| Crystal | Space group | Method | Result |
|---|---|---|---|
| NiAl2ZrN4 | Pmm2 | DFT-r2SCAN | mean atomic volume 11.9 Å³/atom |
| Fe2NbSn | Fm-3m | DFT-PBEsol | D_calc 9.50 g cm⁻³; DOS at the Fermi level 0.38 per eV per atom |
| orthorhombic AlPt5Li2 | Immm | DFT-r2SCAN | bulk modulus B 187 GPa |
| triclinic TiGaBa3N4 | P1 | DFT-r2SCAN | mean atomic volume 19.4 Å³/atom |